Simulation summary

* rhombohedral Ba3As2O8 (0001) with a P-Ti3AlC (111) overlayer: r²SCAN+rVV10 with HSE06 band edges (remark: this method failed a lab check: a barrier's change between two metals on one substrate) electron barrier 1.03 eV, hole barrier 5.24 eV
* Tl (0001) bonded to rutile-structured TiO2 (100): r²SCAN+rVV10 spacing 2.51 Å
* In0.1875Ga0.8125As0.375P0.625/In0.5625Al0.0625Ga0.375P interface, coherently strained to (001)-oriented GaAs: HSE06+SOC electron barrier from the first layer into the second -0.019 eV, hole barrier from the first layer into the second 0.243 eV, theoretical first layer's gap 1.689 eV, theoretical second layer's gap 1.912 eV
* chalcopyrite-type ZnSnSb2 (110)/cubic InAs (110) junction: r²SCAN+rVV10 work of separation 1.33 J/m², shortest distance across 2.41 Å, interface dipole 0.00 eV
* Ru2Si on a CdS (10-10) substrate: r²SCAN with HSE06 band edges (remark: this method failed a lab check: a barrier's change between two contacts on one III–V crystal; this method failed a lab check: a barrier's change between two nitrides or other such compounds on Si or Ge) electron barrier 0.10 eV, hole barrier 2.06 eV
* P63mc MgTe(11-20) on Fd-3m La2Zr2O7(110): r²SCAN+rVV10 with HSE06 band edges valence offset (film less substrate) 2.01 eV, conduction offset (film less substrate) -0.42 eV
* Hf3Rh5 on a GaAs (100) substrate: r²SCAN with HSE06 band edges (remark: this method failed its lab check) electron barrier 0.56 eV, hole barrier 0.66 eV
* cubic In2O3 (100) with a L12 TmIn3 (100) overlayer: r²SCAN+rVV10 with HSE06 band edges (remark: this method failed a lab check: a barrier's change between two metals on one substrate; 4f levels left out) electron barrier -0.67 eV, hole barrier 3.28 eV
* In0.125Al0.875N/GaN interface, coherently strained to (0001)-oriented AlN: HSE06+SOC (remark: this method failed a lab check: barrier for holes) hole barrier from the first layer into the second -0.557 eV
* tetragonal AgGaS2 (101) on a cubic BaF2 (110) substrate: r²SCAN+rVV10 with HSE06 band edges valence offset (film less substrate) 3.39 eV, conduction offset (film less substrate) -3.17 eV
* C49-TiSi2 on a Si (100) substrate, with Pt segregated at the interface: r2SCAN meta-GGA interface energy 1.10 J/m²
* Ge0.96875Sn0.03125/ZnSe interface, coherently strained to (110)-oriented Ge: HSE06+SOC hole barrier from the first layer into the second 1.630 eV, theoretical first layer's gap 0.579 eV, theoretical second layer's gap 2.319 eV
* Cmcm InI(001) on F-43m GaAs(110): r²SCAN+rVV10 work of separation 0.52 J/m², shortest distance across 2.75 Å, interface dipole -0.67 eV
* crystalline Ta3AlC4/a-HfO2 stack, interfacial oxygen 7 nm⁻²: r2SCAN meta-GGA (remark: a learned potential made the glass; this method failed its lab check) effective work function 3.832 eV
* hexagonal GaN (11-20)/scheelite-type SrZnF4 (001) junction: r²SCAN+rVV10 work of separation 1.89 J/m², shortest distance across 1.92 Å, interface dipole 0.10 eV
* Mo0.5W0.5Te2/PtSTe vdW heterojunction: r²SCAN+rVV10 binding energy 15.84 meV/Å², spacing 3.895 Å, interface dipole -0.061 eV